zinc aluminum telluride [I-42m], gap: G0W0, wavelength: 193, thickness: 500
functional: G0W0 from r2SCAN
computed G₀W₀ quasiparticle gap to which the spectrum is aligned: 2.77 eV

MgNb2O4 [Pnnm], gap: G0W0, wavelength: 1550, thickness: 500
functional: G0W0 from r2SCAN
computed G₀W₀ quasiparticle gap to which the spectrum is aligned: 2.22 eV

Ta2O3Cl3 [Amm2], gap: G0W0, wavelength: 428, thickness: 500
functional: G0W0 from r2SCAN
computed G₀W₀ quasiparticle gap to which the spectrum is aligned: 2.25 eV

BaMg2P2 [P-3m1]
functional: G0W0 from r2SCAN
computed G₀W₀ quasiparticle gap to which the spectrum is aligned: 2.15 eV
quasi-particle gap from single-shot GW: 2.15 eV

DyWN3 [Pna21]
functional: G0W0 from r2SCAN
remark: 4f levels left out
computed G₀W₀ quasiparticle gap to which the spectrum is aligned: 1.95 eV
quasi-particle gap from single-shot GW: 1.95 eV